First-principles data

DD-PBE0 on HSE06 geometries run on cubic Y2O3 (Ia-3), Al on Y's site, charge -1, spin 1/2, on the Y site with 6 O at a mean 2.28 Å, about C1 symmetry, nucleus: Y with 6 O at 2.22 to 2.47 Å, 3.77 Å from the atom with the most spin (remark: hardly checked against measurements for such a metal; the orbital term is left out, and may be large; the isotropic part lacks core polarization) finished: isotropic part of the ⁸⁹Y hyperfine tensor = -49.5 MHz, Y-89 axial HFCC b (A∥ = a_iso + 2b) = -4.37 MHz